Computed values

Q: What does DFT-r2SCAN give for an O atom (bonded to 4 In; 2.52 Å from the defect) at interstitial H (charge +1; as a hydroxyl; nearest metals In at 2.5 Å, In at 2.7 Å, Zn at 2.7 Å, In at 2.9 Å and In at 3.1 Å) in amorphous phase of In-Ga-Zn-O with 10:1:1 cation stoichiometry (remark: not checked against measurements; a learned potential made the glass; without the cell's charged background, about 0.2 eV higher per unit of positive charge; with the core hole its sign may differ)?
A: The initial-state O 1s binding-energy shift (relative to its element's mean in the defect-free film) is 0.15 eV and the initial-state O 1s binding-energy shift (relative to the same atom without the defect) is 0.09 eV.

Task: estimate the RPBE + defect scattering theory result for off-center O on Al's site in ZrAl (space group Cmcm) (remark: not checked against measurements; may depend on the cell's size).
Answer: residual resistivity in the dilute limit (averaged over directions) 52.3 μΩ cm per at.%

Q: What does rev-vdW-DF2 give for AlH2I* → AlHI* + H* on Mo(110) (remark: this method missed its lab check)?
A: The energy of the transition state relative to the gas-phase reactant is -3.68 eV.

Q: What does r2SCAN+rVV10 give for a PbTiO3(001) thin-film capacitor (polar tetragonal P4mm phase) with Ir-terminated IrAl(001) electrodes at zero bias (short circuit) (16 cation planes thick, ending in TiO2 below and PbO above, CsCl-type IrAl strained to fit the film, abrupt single-domain model, polarized toward the top interface, planes counted from the interface that the polarization points away from) (remark: not checked against measurements; the electrode is strained by up to 8.3%)?
A: The out-of-plane polar cation-anion offset in cation plane 7 is 0.34 Å, the out-of-plane polar cation-anion offset in cation plane 8 is 0.47 Å, the out-of-plane polar cation-anion offset in cation plane 9 is 0.34 Å, the out-of-plane polar cation-anion offset in cation plane 10 is 0.47 Å, the out-of-plane polar cation-anion offset in cation plane 11 is 0.34 Å and the out-of-plane polar cation-anion offset in cation plane 12 is 0.47 Å.

Q: What does DFT-r2SCAN give for the Ga vacancy in monoclinic InGaZnO4 (space group P2/m) (ordered-cation model, N↑ − N↓ equivalent to 1 μB at q = -2 and 0 μB at q = -3) (remark: one charge is never the lowest (negative U); the same atoms are lower as another defect; less sure for a partly filled level)?
A: The mass-weighted displacement ΔQ between the charge states (-2/-3) is 1.19 amu^½ Å and the largest displacement of an atom between the charge states (-2/-3) is 0.07 Å.

Q: What does r2SCAN+rVV10 give for hexagonal wurtzite GaN with compensating cation and N vacancies at sublattice site fractions of 4.17% and 4.17% respectively (Ga46N46 periodic cell, no epitaxial constraint, relaxed lattice, free of domain walls)?
A: The clamped-ion piezoelectric constant e33 is -0.76 C/m², the internal-strain part of the piezoelectric constant e33 is 1.34 C/m² and the clamped-ion elastic constant C33 is 408 GPa.

Task: estimate the dielectric-dependent range-separated hybrid r2SCAN result for S-substitutional Sb in freestanding ML 1T-SnS2 (remark: such values missed their lab check).
Answer: transition level above valence band (0/-1) 2.08 eV, transition level below conduction band (0/-1) 1.51 eV and transition level relative to the vacuum level (0/-1) -5.95 eV

Q: What does rev-vdW-DF2 give for substitutional Zn at a site 2.2 Å below the W(110) surface (remark: this method missed its lab check on pure metals)?
A: The substitution energy (Zn taken from solid Zn, W returned to solid W) is 1.22 eV and the segregation energy (from the like site 4.4 Å deep, negative if this site is favored) is 0.09 eV.